Compound & System & Theory & Remark & Stretching force constant between Na and N (the 6 nearest N) [eV/Å²] \\
\hline
beta-Si3N4 & Na_{i} center, q = +1 & HSE06 & rough, as an atom is too loosely held to be harmonic & 0.5 \\